First-principles data

formula & case & theory & remark & Ru 3d5/2 binding energy shift relative to the substrate peak [eV] \\
\hline
bare (110) face of RuAl & surface Ru atom (bonded to 6 Al and 4 Ru, and to O of the adsorbate; 0.1 Å above the adsorbate-free surface's top heavy atom) beside intact adsorbed SOCl2, coverage 1.00 per nm² & RPBE ΔSCF on r²SCAN+rVV10 geometries & its lab check passed, but had no case like this; partly dissociated, with a bond stretched by over 18%; at best metastable, as a reacted form is lower & 0.20 \\